Calculated properties

clean TiN (100) facet, reaction RuCpEt(CO)2 → Ru(C5H5)(CO)2* + Et* (RuCpEt(CO)2 = dicarbonyl(cyclopentadienyl)(ethyl)ruthenium) at a full inhibitor layer of acetylacetone (enol) (bound by Hacac → C5H7O2* + ½ H2; 3.4 per nm²), less one molecule per cell,, at a gas pressure of 10 Pa, in a 1.78 nm² simulation cell / transition-state theory on r2SCAN+rVV10 (remark: not checked against measurements; its electronic state is in doubt; with estimated vibrations) / Arrhenius activation energy for reaction from the adsorbed state (250 °C) 0.86 eV / log10 of the attempt frequency for reaction from the adsorbed state in s⁻¹ at 250 °C 13.7 / log10 of the surface reaction rate constant relative to the adsorbed state, k in s⁻¹, T = 250 °C 5.4 / log10(k_rev/s⁻¹) at 250 °C -0.4 / base-10 logarithm of the per-site forward rate in s⁻¹ at 250 °C, assuming no reverse reaction -4.6
bare cobalt(0001), reaction Hf(NMe2)4 → C8H23HfN4* + H* (by C-H scission; Hf(NMe2)4 = tetrakis(dimethylamido)hafnium) at a full inhibitor layer of butylphosphonic acid (bound by BuPO3H2 → PC4H10O3* + ½ H2; 5.4 per nm²), at a gas pressure of 10 Pa, in a 1.47 nm² simulation cell / transition-state theory on rev-vdW-DF2//r2SCAN+rVV10 (remark: not checked against measurements; a surface atom is drawn up, over an unknown barrier; from a constrained structure, not a true saddle; the final products' energy is unknown; with estimated vibrations) / log10 of the site-normalized net reaction rate in s⁻¹ at 150 °C, with competing channels neglected -83.0 / log10 of the site-normalized net reaction rate in s⁻¹ at 250 °C, with competing channels neglected -68.2 / log10 of the site-normalized net reaction rate in s⁻¹ at 350 °C, with competing channels neglected -58.1